DFT results

- KMgF3(100)/GaSb(100) heterostructure: r2SCAN+rVV10 with HSE06 band edges VBO (KMgF3 relative to GaSb) -6.01 eV, CBO (KMgF3 relative to GaSb) 3.17 eV
- CdTe(110)/InGaO3(10-12) heterostructure: r2SCAN+rVV10 with HSE06 band edges VBO (CdTe relative to InGaO3) 3.00 eV, CBO (CdTe relative to InGaO3) 0.99 eV
- LaN(100)/rhombohedral Al2O3(11-23) heterostructure: r2SCAN+rVV10 with HSE06 band edges VBO (LaN relative to Al2O3) 3.69 eV, CBO (LaN relative to Al2O3) -3.87 eV
- WO3(001)/La2Sn2O7(100) heterostructure: r2SCAN+rVV10 with HSE06 band edges VBO (WO3 relative to La2Sn2O7) 0.39 eV, CBO (WO3 relative to La2Sn2O7) -2.39 eV
- AlAs(110)/CdSiAs2(110) heterostructure: HSE (remark: not checked against measurements) VBO (AlAs relative to CdSiAs2) -0.35 eV, CBO (AlAs relative to CdSiAs2) 0.17 eV
- CsCl(100)/Y2SiO5(10-1) heterostructure: r2SCAN+rVV10 with HSE06 band edges VBO (CsCl relative to Y2SiO5) -0.53 eV, CBO (CsCl relative to Y2SiO5) -0.50 eV
- SrZrN2(10-14)/B(01-12) heterostructure: r2SCAN+rVV10 with HSE06 band edges VBO (SrZrN2 relative to B) -0.87 eV, CBO (SrZrN2 relative to B) -1.77 eV
- ZnSiAs2(110)/AgGaS2(110) heterostructure, fit 2: r2SCAN+rVV10 with dielectric-dependent hybrid r2SCAN band edges (remark: this method missed its lab check) VBO (ZnSiAs2 relative to AgGaS2) 1.08 eV, CBO (ZnSiAs2 relative to AgGaS2) 0.20 eV
- Bi2O2Te(112)/BaSiO3(001) heterostructure: r2SCAN+rVV10 with HSE06 band edges VBO (Bi2O2Te relative to BaSiO3) 3.26 eV
- ZnSe(111)A/InSe(0001) [P-6m2] heterostructure: r2SCAN+rVV10 with HSE06 band edges VBO (ZnSe relative to InSe) 0.63 eV, CBO (ZnSe relative to InSe) 1.87 eV
- As2S3(010)/PbZrO3(100) heterostructure: r2SCAN+rVV10 with HSE06 band edges VBO (As2S3 relative to PbZrO3) 0.28 eV, CBO (As2S3 relative to PbZrO3) -0.55 eV
- AgInSe2(110)/cubic CdS(110) heterostructure: HSE (remark: not checked against measurements) VBO (AgInSe2 relative to CdS) 0.99 eV, CBO (AgInSe2 relative to CdS) -0.23 eV